Calculated properties

the reaction Ni(dmap)2* → Ni(CH3N(CH3)CH2C(CH3)O)(dmap)* + H* on Al/Ni-terminated NiAl(110) precovered with 1.8 CH3CH(CH2)CH3 per nm² (1.64 nm² cell, dmap: 1-dimethylamino-2-propoxide) was studied in rev-vdW-DF2 (remark: this method missed its lab check on clean surfaces' barriers; the barrier may be far too high, as the path may not begin at the reactant's lowest pose), where its activation barrier from the adsorbed reactant equals 1.50 eV and its energy of the transition state less that on the clean surface, both relative to the gas equals 0.08 eV.

Within r2SCAN+rVV10//rev-vdW-DF2, the reaction Ru(CH2CHCHCH2)(PhEt)* → Ru(cyclo[C(CHCH3)CHCHCHCHCH])(CH2CHCHCH2)* + H* on Ru(0001) precovered with 0.6 PhEt per nm² (1.59 nm² cell, PhEt: ethylbenzene) (remark: the same calculation in rev-vdW-DF2 missed its lab check on clean surfaces' barriers; a bond is so stretched that an adsorbate may be little more than its pieces; the barrier may be far too high, as the path may not begin at the reactant's lowest pose) is found to have an activation barrier from the adsorbed reactant of 0.48 eV.

the ligand detachment step from RhO(chd)* to chd* + RhO* at the Rh(100) surface (chd: 1,3-cyclohexadiene) was studied in r2SCAN+rVV10//rev-vdW-DF2 (remark: the same calculation in rev-vdW-DF2 missed its lab check), where its activation barrier from the adsorbed reactant equals 0.40 eV.

the reaction Sc(Me-amd)Cp2* → Sc(Me-amd)(Cp)* + (Cp)* on Al/Sc-terminated Al3Sc(111) precovered with 15.3 Al per nm² (2.03 nm² cell, Me-amd: N,N'-dimethylacetamidinate) was studied in rev-vdW-DF2 (remark: this method missed its lab check on clean surfaces' barriers; the surface itself rearranges; the layer rearranges into a higher form than its reference, and a lower one may exist; the path may rise further; only an estimate, as no saddle converged), where its activation barrier from the adsorbed reactant equals 0.85 eV and its energy of the transition state relative to the gas-phase reactant equals -0.12 eV.

CH3C(CH)NH2* → CH2C(CH)NH2* + H* on θ-CuAl2(101) (Al/Cu-terminated) was studied in r2SCAN+rVV10//rev-vdW-DF2 (remark: the same calculation in rev-vdW-DF2 missed its lab check), where its activation barrier from the adsorbed reactant equals 1.22 eV.

the dissociation of SiHN(C(CH3)(NCH3))(CH3)* into Me-amd* and SiH* on Co(0001) (Me-amd: N,N'-dimethylacetamidinate) was studied in optB88-vdW//rev-vdW-DF2 (remark: the same calculation in rev-vdW-DF2 missed its lab check), where its activation barrier from the adsorbed reactant equals 0.22 eV.

the conversion of surface-bound cyclo[C(CH3)(SiCl2)CHCHCHCH] to surface-bound cyclo[C(CH3)(SiCl)CHCHCHCH] and one chlorine adatom on the scandium/silicon-terminated (010) face of ScSi (cell edges c < a < b) was studied in optB88-vdW//rev-vdW-DF2 (remark: the same calculation in rev-vdW-DF2 missed its lab check; the saddle is mainly another motion than the bond's breaking; further bonds break past the saddle; the top lies below the separated reactants or products), where its activation barrier from the adsorbed reactant equals 0.04 eV.

Within optB88-vdW//rev-vdW-DF2, *CH2NH → *CH2N + *H on the Co/Si-terminated CoSi2(110) facet (remark: the same calculation in rev-vdW-DF2 missed its lab check) is found to have an activation barrier from the adsorbed reactant of 1.43 eV and an energy of the transition state relative to the gas-phase reactant of -0.57 eV.